Computed values

- HfSeTe [P1]: r²SCAN+D3(BJ) DOS within ~0.4 eV of EF 0.137 states/eV per atom
- CaZn [R-3m]: HSE03 DOS within ~0.4 eV of EF 0.646 states/eV per atom
- Nb3Ni [Pm-3n], v_Nb⁰, 32 atoms/cell: HSEsol DOS within ~0.4 eV of EF 0.702 states/eV per atom
- D022 VPt3 [I4/mmm], Si substituting for V, 1 in 8: GGA-PBEsol DOS within ~0.4 eV of EF 0.903 states/eV per atom, spin polarization near EF 12.81 %, net spin magnetisation per cell 2.676 Bohr magnetons, largest local magnetic moment (spin contribution) 0.519 Bohr magnetons